Computed values

Compound & Space group & Theory & G-modulus [GPa] & E-modulus [GPa] & experimental value \\
\hline
cubic Sr$_{2}$MgSnO$_{6}$ & Fm-3m & r²SCAN & 35 & 97 & - \\
cubic MgZr$_{3}$CN$_{3}$ & Pm-3m & r²SCAN & 179 & 428 & - \\
Ca2AsI & R-3m & r2SCAN+rVV10 & 23 & 57 & - \\
orthorhombic LaC$_{2}$ & Immm & r²SCAN & 43 & 112 & - \\
tetragonal BaHo$_{2}$PdO$_{5}$ & P4/mbm & r²SCAN & 73 & 189 & - \\
monoclinic V$_{2}$O$_{3}$F$_{2}$ & C2/m & r2SCAN+U+rVV10 & 33 & 86 & - \\
monoclinic AgCuSb$_{2}$Se$_{4}$ & P2$_{1}$/m & r²SCAN & 16 & 42 & - \\
orthorhombic Ga$_{2}$Te$_{5}$ & Pnnm & r2SCAN+rVV10 & 15 & 39 & - \\
triclinic Ca$_{4}$CoHf$_{5}$Ti$_{5}$TaO$_{28}$ & P1 & r2SCAN+rVV10 & 101 & 258 & - \\
trigonal Li$_{5}$MgHf$_{18}$N$_{24}$ & P-3m1 & PBEsol & 189 & 456 & - \\
monoclinic GeNbOBr$_{5}$ & Cm & r²SCAN & 5 & 13 & - \\
ThCr2Si2-type RbCo$_{2}$Se$_{2}$ & - & r²SCAN & 26 & 65 & - \\
cubic Cu$_{12}$Be$_{3}$Si$_{4}$ & I-43d & r²SCAN & 75 & 196 & - \\
beta1-NiZn & P4/mmm & r²SCAN & 71 & 186 & - \\
Cu4Co3GaO8 & R-3m & r2SCAN+U & 72 & 191 & - \\
rhombohedral ScGeSe$_{3}$ & R-3 & r2SCAN+rVV10 & 20 & 50 & - \\
orthorhombic TaWGe & Ima2 & r²SCAN & 89 & 237 & - \\
cubic LiVFeGe & F-43m & r²SCAN & 78 & 169 & - \\
trigonal HgCd$_{2}$SeS$_{2}$ & P3m1 & r2SCAN+rVV10 & 15 & 40 & - \\
tetragonal YInTe$_{4}$ & I4/mcm & r2SCAN+rVV10 & 18 & 46 & - \\
monoclinic Ti$_{4}$VC$_{5}$ & C2/m & r²SCAN & 206 & 494 & - \\
monoclinic PbSnSe$_{2}$ & P2$_{1}$/c & r2SCAN+rVV10 & 18 & 45 & - \\
zinc-blende MgSe & - & r2SCAN+rVV10 & 17 & 46 & - \\
tetragonal Re$_{4}$RuAl$_{3}$ & P4/mmm & PBEsol & 137 & 350 & - \\
monoclinic CrCoGa$_{2}$ & P2$_{1}$/c & r²SCAN & 56 & 144 & - \\
hexagonal Zr$_{4}$B$_{6}$S & P6$_{3}$/mmc & PBEsol & 203 & 470 & - \\
T′-La2CuO4 & I4/mmm & r2SCAN+U & 65 & 169 & La2CuO4 (Cmce): shear modulus = 62.92 GPa (ceramic, corrected to zero porosity), Young's modulus = 161.1 GPa (ceramic, corrected to zero porosity) \\
rhombohedral Sc$_{3}$Nb$_{4}$C$_{3}$N$_{4}$ & R-3m & PBEsol & 193 & 468 & - \\
K2GaAlSe4 & C2/c & r²SCAN & 14 & 36 & - \\
cubic V$_{2}$MoRu & Fm-3m & r²SCAN & 123 & 319 & - \\
tetragonal Nb$_{4}$CoSi & P4/mcc & r²SCAN & 109 & 276 & - \\
trigonal ScHf$_{2}$C$_{2}$ & P-3m1 & r2SCAN+D4 & 82.8 & 208 & - \\